{"compound": "amorphous In-Ga-Zn-O (In:Ga:Zn = 1:4:1)", "system": "Ga atom (neighbours O at 1.81, 1.86 and 1.87 Å; H at 1.63 Å; nearest metal Ga at 2.95 Å; 1.63 Å from the defect) at an O vacancy holding one H (charge +1; as H on metal; the missing O was bonded to 3 Ga and 1 Zn; nearest metals Ga at 1.8 Å, Ga at 2.0 Å, Ga at 2.4 Å, Zn at 2.6 Å and Ga at 3.6 Å)", "method": "HSE06 ΔSCF on r2SCAN geometries", "remark": "not checked against measurements; a learned potential made the glass; without the cell's charged background, about 0.2 eV higher per unit of positive charge", "core-level Ga 2p binding-energy shift (relative to its element's mean in the defect-free film) [eV]": 0.03}
{"compound": "amorphous In-Ga-Zn-O (In:Ga:Zn = 2:3:1)", "system": "Ga atom (neighbours O at 1.83, 1.84 and 1.85 Å; H at 1.62 Å; nearest metal Ga at 3.19 Å; 1.62 Å from the defect) at an O vacancy holding one H (charge +1; as H on metal; the missing O was bonded to 2 In and 2 Ga; nearest metals Ga at 1.9 Å, In at 2.3 Å, Ga at 2.5 Å, In at 2.8 Å and Ga at 3.6 Å)", "method": "r2SCAN ΔSCF", "remark": "not checked against measurements; a learned potential made the glass; without the cell's charged background, about 0.2 eV higher per unit of positive charge", "core-level Ga 2p binding-energy shift (relative to its element's mean in the defect-free film) [eV]": -0.21}
{"compound": "amorphous Ga-Zn-O with Ga:Zn = 5:1", "system": "Ga atom (with a share of the trapped electrons; neighbours O at 1.89, 1.93 and 2.00 Å; nearest metal Zn at 2.45 Å; 3.59 Å from the defect) at interstitial H (charge -1; as a hydroxyl; nearest metals Ga at 2.3 Å, Ga at 2.6 Å, Ga at 2.7 Å, Zn at 3.0 Å and Ga at 3.2 Å)", "method": "r2SCAN ΔSCF", "remark": "not checked against measurements; a learned potential made the glass; metals trap two of the electrons; includes a lasting rearrangement of the glass; without the cell's charged background, about 0.2 eV higher per unit of positive charge", "core-level Ga 2p binding-energy shift (relative to its element's mean in the defect-free film) [eV]": -0.28}
{"compound": "a-HfO2/a-In3GaZn2O8 stack", "system": "Ga atom (bonded to 4 O at 1.85 to 1.87 Å; 3.8 Å from the defect's centre; 3.6 Å into the amorphous In3GaZn2O8 from the interface) at an O vacancy with added 2 H (charge +2; 1.3 Å into the amorphous In3GaZn2O8 from the interface) in a stack", "method": "PBEsol ΔSCF on HSE06 geometries", "remark": "atoms' shifts narrowly missed their lab check; one small model of the interface", "core-level Ga 2p binding-energy shift (relative to the mean line inside the amorphous In3GaZn2O8 without the defect) [eV]": 0.77, "initial-state part of the Ga 2p shift (relative to the mean line inside the amorphous In3GaZn2O8 without the defect) [eV]": 0.85, "final-state (screening) part of the Ga 2p shift (relative to the mean line inside the amorphous In3GaZn2O8 without the defect) [eV]": -0.08}
{"compound": "amorphous In-Ga-Zn-O (In:Ga:Zn = 3:2:1)", "system": "Ga atom (neighbours O at 1.83, 1.85, 1.85 and 1.88 Å; nearest metal In at 3.28 Å), non-defective cell, melt-quench realization 5", "method": "HSE06 ΔSCF on r2SCAN geometries", "remark": "not checked against measurements; a learned potential made the glass", "core-level Ga 2p binding-energy shift (relative to its element's mean in the defect-free film) [eV]": 0.02}
{"compound": "a-Al2O3/a-InGaZnO4 stack", "system": "Ga atom (bonded to 5 O at 1.86 to 2.00 Å; 2.7 Å from the defect's centre; 0.8 Å into the amorphous InGaZnO4 from the interface) at an O vacancy with added S (charge +6; 2.3 Å into the amorphous InGaZnO4 from the interface) in a stack", "method": "r2SCAN ΔSCF on HSE06 geometries", "remark": "atoms' shifts narrowly missed their lab check; one small model of the interface; includes a wider rearrangement of the stack; an unsure alignment; atoms move off their sites; the passivant doesn't stay bonded at the defect", "core-level Ga 2p binding-energy shift (relative to the mean line inside the amorphous InGaZnO4 without the defect) [eV]": 1.08}
{"compound": "Al2O3 on Al0.25Ga0.75N(0001)", "system": "Ga atom (bonded to 4 N at 1.92 to 1.97 Å; 3.7 Å from the defect's centre; 4.1 Å into the Al0.25Ga0.75N from the interface at the N face (000-1) of Al0.25Ga0.75N) at interstitial H (charge -1; 4.8 Å into the Al0.25Ga0.75N from the interface at the N face (000-1) of Al0.25Ga0.75N) in a stack", "method": "PBEsol ΔSCF on HSE06 geometries", "remark": "atoms' shifts narrowly missed their lab check; one small model of the interface; the glass has partly ordered", "core-level Ga 2p binding-energy shift (relative to the same atom without the defect) [eV]": -0.43, "initial-state part of the Ga 2p shift (relative to the same atom without the defect) [eV]": -0.42, "final-state (screening) part of the Ga 2p shift (relative to the same atom without the defect) [eV]": -0.01}
{"compound": "amorphous In-Ga-O with In:Ga = 1:1", "system": "Ga atom (with a share of the trapped electrons; neighbours O at 1.83, 1.85 and 1.85 Å; nearest metal In at 2.79 Å; 1.63 Å from the defect) at an O vacancy with one H 4.3 Å away (charge -1; as H on metal; the missing O was bonded to 1 In and 2 Ga; the metals nearest to the vacant site are Ga at 1.6 Å, Ga at 1.7 Å, In at 1.8 Å, Ga at 2.7 Å and Ga at 4.2 Å)", "method": "HSE06 ΔSCF on r2SCAN geometries", "remark": "not checked against measurements; a learned potential made the glass; metals trap two of the electrons, and in HSE06 such forms are almost never as stable as charge +1; without the cell's charged background, about 0.2 eV higher per unit of positive charge", "core-level Ga 2p binding-energy shift (relative to its element's mean in the defect-free film) [eV]": -0.53}
{"compound": "polar-oriented GaN with SiO2 overlayers", "system": "Ga atom (bonded to 3 N at 1.92 to 1.94 Å and 1 O at 2.01 Å; bonded to the added O; 0.8 Å into the GaN from the interface at the Ga face (0001) of GaN) at a Ga dangling bond (backed by three N) with added OH (charge 0; 0.4 Å into the amorphous SiO2 from the interface at the Ga face (0001) of GaN) in a stack", "method": "HSE06 ΔSCF", "remark": "atoms' shifts narrowly missed their lab check; one small model of the interface", "core-level Ga 2p binding-energy shift (relative to the mean line inside the GaN without the defect) [eV]": 0.52}
{"compound": "amorphous Ga-Zn oxide (Ga:Zn = 2:1)", "system": "Ga atom (neighbours O at 1.81, 1.86 and 1.86 Å; H at 1.69 Å; nearest metal Ga at 3.01 Å; 1.69 Å from the defect) at an O vacancy holding one H (charge +1; as H on metal; the missing O was bonded to 3 Ga; nearest metals Ga at 1.8 Å, Ga at 1.9 Å, Ga at 2.8 Å, Ga at 3.5 Å and Ga at 3.7 Å)", "method": "HSE06 ΔSCF on r2SCAN geometries", "remark": "not checked against measurements; a learned potential made the glass; includes a lasting rearrangement of the glass; without the cell's charged background, about 0.2 eV higher per unit of positive charge", "core-level Ga 2p binding-energy shift (relative to its element's mean in the defect-free film) [eV]": 0.67}
{"compound": "Ga2O3 in the amorphous state", "system": "Ga atom (neighbours O at 1.85, 1.87, 1.87 and 1.90 Å; nearest metal Ga at 2.97 Å; 2.41 Å from the defect) at interstitial H (charge +1; as a hydroxyl; nearest metals Ga at 2.4 Å, Ga at 2.7 Å, Ga at 3.1 Å, Ga at 3.3 Å and Ga at 3.3 Å)", "method": "HSE06 ΔSCF on r2SCAN geometries", "remark": "not checked against measurements; a learned potential made the glass; without the cell's charged background, about 0.2 eV higher per unit of positive charge", "core-level Ga 2p binding-energy shift (relative to its element's mean in the defect-free film) [eV]": 0.72}
{"compound": "amorphous In-Ga-Zn oxide (In:Ga:Zn = 3:1:1)", "system": "metal with a share of the trapped electrons at an O vacancy (charge 0)", "method": "r2SCAN ΔSCF", "remark": "not checked against measurements; a learned potential made the glass; some sites may ionize in a larger cell; some sites include a lasting rearrangement of the glass", "core-level Ga 2p binding-energy shift (relative to its element's mean in the defect-free film, mean over 11 sites where that is Ga) [eV]": -0.24, "core-level Ga 2p binding-energy shift (relative to its element's mean in the defect-free film, lowest of 11 sites where that is Ga) [eV]": -0.66, "core-level Ga 2p binding-energy shift (relative to its element's mean in the defect-free film, highest of 11 sites where that is Ga) [eV]": 0.42, "scatter (1σ) of the core-level Ga 2p binding-energy shift (over 11 sites where that is Ga) [eV]": 0.34, "core-level Ga 2p binding-energy shift (relative to its element's mean in the defect-free film, mean over the 7 sites where it's bonded to 3 O) [eV]": -0.38, "core-level Ga 2p binding-energy shift (relative to its element's mean in the defect-free film, mean over the 4 sites where it's bonded to 4 O) [eV]": 0.01}
{"compound": "amorphous In-Ga-O with In:Ga = 1:2", "system": "metal atom (of those within 4 Å) whose 1s level changes most at an O vacancy (charge +2)", "method": "LAK ΔSCF on r2SCAN geometries", "remark": "not checked against measurements; a learned potential made the glass; without the cell's charged background, about 0.2 eV higher per unit of positive charge; some sites include a lasting rearrangement of the glass", "core-level Ga 2p binding-energy shift (relative to its element's mean in the defect-free film, mean over 21 sites where that is Ga) [eV]": 0.43, "core-level Ga 2p binding-energy shift (relative to its element's mean in the defect-free film, lowest of 21 sites where that is Ga) [eV]": -0.43, "core-level Ga 2p binding-energy shift (relative to its element's mean in the defect-free film, highest of 21 sites where that is Ga) [eV]": 1.03, "core-level Ga 2p binding-energy shift (relative to its element's mean in the defect-free film, mean over the 3 sites where it's bonded to 3 O) [eV]": 0.99, "core-level Ga 2p binding-energy shift (relative to its element's mean in the defect-free film, mean over the 16 sites where it's bonded to 4 O) [eV]": 0.33, "core-level In 3d binding-energy shift (relative to its element's mean in the defect-free film, mean over 16 sites where that is In) [eV]": 0.24}
{"compound": "amorphous In-Ga-Zn oxide (In:Ga:Zn = 1:2:1)", "system": "Ga atom (neighbours O at 1.84, 1.86, 1.94, 2.11 and 2.17 Å; nearest metal Ga at 2.87 Å; 3.05 Å from the defect) at an O vacancy (charge +2; the missing O was bonded to 1 In and 2 Ga; nearest metals In at 2.4 Å, Ga at 2.4 Å, Zn at 2.7 Å, Zn at 2.8 Å and Zn at 3.0 Å)", "method": "HSE06 ΔSCF on r2SCAN geometries", "remark": "not checked against measurements; a learned potential made the glass; without the cell's charged background, about 0.2 eV higher per unit of positive charge", "core-level Ga 2p binding-energy shift (relative to its element's mean in the defect-free film) [eV]": 0.07}
{"compound": "wurtzite ZnO", "system": "Ga–Ag complex (Ga_Zn–Ag_Zn), charge 0, atom: Ga with 4 O at 1.82 to 1.88 Å, part of the defect", "method": "r2SCAN ΔSCF", "remark": "such values missed their lab check, which had only other elements", "core-level Ga 2p binding-energy shift (relative to Ga on Zn's site at charge +1) [eV]": -0.54, "initial-state part of the Ga 2p shift (relative to Ga on Zn's site at charge +1) [eV]": -0.54, "final-state (screening) part of the Ga 2p shift (relative to Ga on Zn's site at charge +1) [eV]": 0.00}
{"compound": "zinc-blende GaAs", "system": "Rh replacing Ga, charge +2, atom: Ga with 4 As at 2.44 to 2.52 Å, 4.0 Å from the defect", "method": "PBEsol ΔSCF on r2SCAN geometries", "remark": "such values missed their lab check, which had only other elements; one k-point can split like atoms by about 0.3 eV", "core-level Ga 2p binding-energy shift (relative to the perfect crystal) [eV]": 0.30}
{"compound": "cubic GaP", "system": "Cd replacing Ga, charge -1, atom: Ga with 4 P at 2.32 to 2.37 Å, 3.9 Å from the defect", "method": "HSE06 ΔSCF on r2SCAN geometries", "remark": "such values missed their lab check, which had only other elements; one k-point can split like atoms by about 0.3 eV", "core-level Ga 2p binding-energy shift (relative to the perfect crystal) [eV]": -0.34}
{"compound": "amorphous In-Ga oxide (In:Ga = 1:5)", "system": "Ga atom (neighbours O at 1.76, 1.82, 1.85 and 1.88 Å; nearest metal Ga at 3.05 Å; 2.88 Å from the defect) at an O vacancy (charge +2; the missing O was bonded to 2 Ga; nearest metals Ga at 2.7 Å, Ga at 2.7 Å, Ga at 2.9 Å, Ga at 2.9 Å and Ga at 3.4 Å)", "method": "r2SCAN ΔSCF", "remark": "not checked against measurements; a learned potential made the glass; includes a lasting rearrangement of the glass; without the cell's charged background, about 0.2 eV higher per unit of positive charge", "core-level Ga 2p binding-energy shift (relative to its element's mean in the defect-free film) [eV]": -0.45}
{"compound": "polar-oriented Al0.25Ga0.75N with Si3N4 overlayers", "system": "Ga atom (bonded to 1 H at 1.86 Å and 4 N at 1.97 to 2.02 Å; bonded to the added H; 5.8 Å into the Al0.25Ga0.75N from the interface at the metal face (0001) of Al0.25Ga0.75N) at interstitial H (charge -1; 5.1 Å into the Al0.25Ga0.75N from the interface at the metal face (0001) of Al0.25Ga0.75N) in a stack", "method": "HSE06 ΔSCF", "remark": "atoms' shifts narrowly missed their lab check; one small model of the interface", "core-level Ga 2p binding-energy shift (relative to the mean line inside the Al0.25Ga0.75N without the defect) [eV]": -0.70}
{"compound": "amorphous Al2O3 on the (-201) surface of β-Ga2O3", "system": "Ga atom (bonded to 5 O at 1.83 to 2.17 Å; 3.6 Å from the defect's centre; 0.2 Å into the β-Ga2O3 from the interface) at interstitial H (charge +1; 0.5 Å into the amorphous Al2O3 from the interface) in a stack", "method": "HSE06 ΔSCF", "remark": "atoms' shifts narrowly missed their lab check; one small model of the interface; the glass has partly ordered", "core-level Ga 2p binding-energy shift (relative to the same atom without the defect) [eV]": 0.33}
{"compound": "amorphous Ga-Zn-O with Ga:Zn = 1:5", "system": "Ga atom (with a share of the trapped electrons; neighbours O at 1.91, 1.97 and 1.97 Å; nearest metal Zn at 2.44 Å; 1.59 Å from the defect) at an O vacancy (charge 0; the missing O was bonded to 1 Ga and 3 Zn; nearest metals Ga at 1.6 Å, Zn at 1.7 Å, Zn at 2.6 Å, Zn at 2.8 Å and Ga at 3.2 Å)", "method": "HSE06 ΔSCF on r2SCAN geometries", "remark": "not checked against measurements; a learned potential made the glass", "core-level Ga 2p binding-energy shift (relative to its element's mean in the defect-free film) [eV]": -0.40}
{"compound": "Al2O3 on GaN(0001)", "system": "Ga atom (bonded to 1 H at 1.82 Å and 4 N at 1.98 to 2.06 Å; bonded to the added H; 3.4 Å into the GaN from the interface at the Ga face (0001) of GaN) at interstitial H (charge -1; 2.7 Å into the GaN from the interface at the Ga face (0001) of GaN) in a stack", "method": "PBEsol ΔSCF on HSE06 geometries", "remark": "atoms' shifts narrowly missed their lab check; one small model of the interface; the glass has partly ordered", "core-level Ga 2p binding-energy shift (relative to the same atom without the defect) [eV]": -0.69, "initial-state part of the Ga 2p shift (relative to the same atom without the defect) [eV]": -0.65, "final-state (screening) part of the Ga 2p shift (relative to the same atom without the defect) [eV]": -0.04}
{"compound": "HfO2 on (0001)-oriented GaN", "system": "Ga atom (bonded to 4 N at 1.93 to 2.01 Å; 2.0 Å from the defect's centre; 1.5 Å into the GaN from the interface at the N face (000-1) of GaN) at an N dangling bond (backed by three Ga) (charge +1; 0.9 Å into the GaN from the interface at the N face (000-1) of GaN) in a stack", "method": "HSE06 ΔSCF", "remark": "atoms' shifts narrowly missed their lab check; one small model of the interface; the defect has rebonded away from its first site", "core-level Ga 2p binding-energy shift (relative to the same atom without the defect) [eV]": 0.20}
{"compound": "alpha-Al2O3", "system": "Y–Ga complex (Y_Al–Ga_Al), charge -2, atom: Ga with 6 O at 2.00 to 2.57 Å, part of the defect", "method": "r2SCAN ΔSCF", "remark": "such values missed their lab check, which had only other elements", "core-level Ga 2p binding-energy shift (relative to Ga on Al's site at charge 0) [eV]": -2.94, "initial-state part of the Ga 2p shift (relative to Ga on Al's site at charge 0) [eV]": -2.40, "final-state (screening) part of the Ga 2p shift (relative to Ga on Al's site at charge 0) [eV]": -0.54}